Simulation summary

hybrid DFT (HSE06) predicts that MnPt₂Sn₄(101̄1) [R3̄m] (11.1 Å slab) has a magnetic moment of 0.6 μB per atom.
Experimentally, FeCo2Ga (Fm-3m) has a saturation moment per atom of 1.29 μB (at 4.2 or 5 K). DFT (LDA) gives FeCo2Ga [Fm-3m] a magnetic moment of 1.2 μB per atom.
DFT (r2SCAN) predicts that EuRhSi₃ [I4mm] has a magnetic moment of 1.3 μB per atom.
PBEsol+SOC predicts that the (110) surface of PuSb₂ (plutonium diantimonide) [Cmce] (8.6 Å slab) has a magnetic moment of 1.6 μB per atom.
hybrid DFT (HSE06) gives PtNi₆ [R3̄] a magnetic moment of 0.8 μB per atom.
DFT (PBEsol) gives a (100)-oriented film of Mn₃Ga₂Al₂ (~8 Å thick, indexed on the ordered crystal's axes) a magnetic moment of 1.0 μB per atom.
hybrid DFT (HSE06) gives CdFeGe2O6 [C2/c] a magnetic moment of 0.4 μB per atom.
HISS gives RuNi₅(010) [Pmmn] (3.7 Å slab) a magnetic moment of 1.1 μB per atom.
SOGGA gives CrB-type manganese monoboride(100) (4.4 Å slab) a magnetic moment of 1.1 μB per atom.
DFT (LDA) gives the (100) surface of ZrMoO4 [Cmmm] (13.4 Å film) (remark: doubtful: a missing or small moment may come from starting with too little spin, or none) a magnetic moment of 0.0 μB per atom.
DFT (PBEsol) predicts that Mn₂Fe₃Al₃(010) [Immm] (7.9 Å slab) (remark: doubtful) has a magnetic moment of 0.4 μB per atom.
BEEF-vdW gives Cu₂FeAlO₄(112̄0) [P3̄m1] (7.0 Å slab) (remark: doubtful: the run may have ended in a false, metastable or unconverged electronic or spin state) a magnetic moment of 0.5 μB per atom.
hybrid DFT (HSE06) predicts that MnAuO₃ [P2₁/m] (remark: not the ground state) has a magnetic moment of 0.8 μB per atom.
hybrid DFT (HSE06) gives Mn₃P(001) [Cmcm] (5.2 Å slab) (remark: not the ground state) a magnetic moment of 3.2 μB per atom.
TASK gives MnAuCuAl [F-43m] a magnetic moment of 1.0 μB per atom.
DFT (PBEsol) predicts that La2RuAlO6 [R-3] has a magnetic moment of 0.1 μB per atom.
WC gives a (110) film of TiAg2Al (about 8 Å thick) a magnetic moment of 0.3 μB per atom.
hybrid DFT (HSE06) gives HfNbMn₂(110) [Fm3̄m] (8.7 Å slab) a magnetic moment of 0.9 μB per atom.
hybrid DFT (HSE06) predicts that MnPt₆Zn₅ [Cmmm] (remark: not the ground state) has a magnetic moment of 0.4 μB per atom.
DFT (PBEsol) predicts that the (010) surface of MnAl2 [Fddd] (7.9 Å film) has a magnetic moment of 0.6 μB per atom.
hybrid DFT (HSE06) predicts that Sc₃Hf₃MnTe₂ [P6̄2m] has a magnetic moment of 0.3 μB per atom.
DFT (PBEsol) gives MnCoPtGa [F-43m] a magnetic moment of 1.3 μB per atom.
HSEsol gives NiC₂N₂SeS [Cm] a magnetic moment of 0.3 μB per atom.
DFT (PBEsol) gives MnNi₃(100) [I4/mmm] (3.5 Å slab) (remark: not the ground state; doubtful) a magnetic moment of 1.5 μB per atom.
DFT (PBEsol) gives TaMoFe4 [P-3m1] (remark: doubtful) a magnetic moment of 0.3 μB per atom.
HSE12s predicts that CoPt(101) [P4/nmm] (10.0 Å slab) (remark: doubtful: the cells may be in different spin or electronic states, so their differences needn't come from the stated change) has a magnetic moment of 1.3 μB per atom.
DFT (r2SCAN) gives Mn₂Fe₃Pd(010) [C2/m] (5.3 Å slab) a magnetic moment of 2.8 μB per atom.
DFT (PBEsol) gives LiTbSe2 [R-3m] a magnetic moment of 1.5 μB per atom.
hybrid DFT (HSE06) predicts that ZrCo2Ni4 [I4/mmm] has a magnetic moment of 0.7 μB per atom.
DFT (r2SCAN) predicts that the (010) surface of FeCr2Se4 [C2/m] (9.0 Å film) has a magnetic moment of 1.4 μB per atom.
r²SCAN+rVV10 gives the (11-20) surface of Tl2MnSnCl6 [R-3] (11.1 Å film) (remark: not the ground state) a magnetic moment of 0.5 μB per atom.
hybrid DFT (HSE06) predicts that SmTiGe [I4/mmm] has a magnetic moment of 2.4 μB per atom.